compound, space group, case, theory, remark, result
gas-phase reaction [Cu(OAc)]2 → 2 Cu(OAc), -, -, ωB97M(2)//PBE0-D3(BJ), not checked against measurements, dissociation enthalpy at 298 K 395.2 kJ/mol
"wurtzite Al0.67Sc0.33N alloyed with Ca and Ti at 4.17% and 4.17% of the cation sites, respectively", -, "fully relaxed, single Al28Sc16Ti2Ca2N48 SQS", hybrid DFT (HSE06), -, static permittivity perpendicular to c (at fixed strain) 9.72; static permittivity along c (at fixed strain) 13.51
diamond cubic Si, Fd-3m, "Sb on Si's site next to interstitial Si, charge 0, spin 1/2, about Cs symmetry, nucleus: Si with 4 Si at 2.32 to 2.37 Å, 5.08 Å from the atom with the most spin, mean of 2 alike", DD-PBE0 on HSE06 geometries, the isotropic part lacks core polarization, isotropic ²⁹Si hyperfine coupling a -41.9 MHz; axial ²⁹Si hyperfine coupling b (A∥ = a + 2b) -3.20 MHz
"4-cation-layer α-Al2O3(0001) slab (corundum, R-3c) in vacuum", -, "clean slab, indexed to a 4.8 × 4.8 × 13.0 Å bulk cell", HSE06 on r²SCAN+rVV10 geometries, not checked against measurements, "surface energy (mean of both faces) 1.75 J/m²; energy relative to the bulk α (corundum, R-3c) phase 532.0 meV per cation; magnitude of the difference between its faces' vacuum levels 0.00 eV"
a Ga dangling bond (backed by three N) near the interface of HfO2 on GaN(0001), -, "0.7 Å into the GaN from interface 1, the Ga face, (0001), of GaN against HfO2, total charge 0, reaction: Ga• + H2 → Ga-H + H", r²SCAN+rVV10, "one path at one site in one model; the released atom ends up bonded, not free; a doubtful saddle; no saddle lies above both ends; not checked against measurements", energy of the transition state relative to the neutral dangling bond alone and H2 in the gas 0.91 eV
gaseous Al(SiH3), -, name: (silyl)aluminium, ωB97X-D3(BJ), -, zero-point energy 0.633 eV; lowest harmonic wavenumber 276 cm-1; highest harmonic wavenumber 2183 cm-1
wurtzite GaN, P6_3mc, "lithium substituting for gallium, total spin moment of 3 μB in the +1 charge state and 2 μB in the 0 charge state", DD-r²SCAN, the same atoms are lower as another defect; the spin is unsure; such values missed their lab check, vertical emission energy if radiative (electron capture at charge +1) 2.73 eV; vertical photoionization energy (hole release from charge +1) 0.96 eV
"antipolar orthorhombic (Pbca) Hf0.5Zr0.5O2 with La on 6.25% of the cation sites, Y on 6.25% of the cation sites and compensating vacancies on 3.12% of the O sites", -, "stress-free, one quasi-random Hf14Zr14La2Y2O62 cell", r²SCAN+rVV10, not checked against measurements, energy relative to the polar Pca21 phase -2.9 meV per formula unit
"In-Ga-Zn oxide (amorphous, 2:1:1 metal atomic ratio)", -, "Zn atom (bonded to 4 O at 1.90 to 2.04 Å), melt-quench model no. 2, without defects", r²SCAN with semicore states, such values missed their lab check; a learned potential made the glass, quadrupole coupling C_Q of ⁶⁷Zn 19.0 MHz
pristine Mo(110), -, "reaction MoO2Cl2 → MoO2Cl* + Cl* at a full inhibitor layer of trichloro(propyl)silane (bound by Si(nPr)Cl3 → SiC3H7* + 3 Cl*; 2.0 per nm²), less one molecule per cell,, 10 Pa gas pressure, 1.54 nm² cell", transition-state theory on optB88-vdW//r²SCAN+rVV10, "not checked against measurements; an unconfirmed saddle; the inhibitors move aside, over an unknown barrier; the product can fall back, so it assumes a further step that takes 1 s; the reference layer relaxed to a lower form; with estimated vibrations", "log10 of the net rate per site in s⁻¹, ignoring competing reactions (250 °C) 2.8; log10 of the net rate per site in s⁻¹, ignoring competing reactions (400 °C) 2.2; log10 of the net rate per site in s⁻¹, ignoring competing reactions (550 °C) 1.8"
(001)-oriented ferroelectric BaTiO3 film (P4mm) sandwiched between short-circuited rhodium-terminated RhAl(001) electrodes, -, "single-domain BaO-terminated slab, 17 cation layers thick, CsCl-type RhAl constrained to the slab's in-plane lattice, abrupt contacts", LDA on r²SCAN+rVV10 geometries, the same calculation in HSE06 missed its lab check; the electrode is strained by up to 5.7%; a band edge may be pinned at the Fermi level, electron barrier (interface that the polarization points away from) 0.28 eV; electron barrier (interface that the polarization points toward) 0.33 eV; hole barrier (interface that the polarization points away from) 1.50 eV; hole barrier (interface that the polarization points toward) 1.45 eV
"W native oxide, modeled as a-WO3 with 4.1 OH/nm²", -, "tricarbonyl(2,3-dimethylbutadiene)ruthenium adsorbed, surface cell area 1.46 nm²", r²SCAN+rVV10, one patch of a glass that a learned potential made, shortest distance from the molecule's O to the surface's H 1.84 Å; net Bader charge of the adsorbed molecule 0.03 e